* GeH$_{4}$ oxidative addition at Rh(Me-amd)(CO)$_{2}$ forming RhH(Me-amd)(GeH$_{3}$)(CO)$_{2}$ in the gas phase, Me-amd: N,N'-dimethylacetamidinate: ωB97X-D3(BJ) Hirshfeld (stockholder) charge of rhodium in the product 0.28 e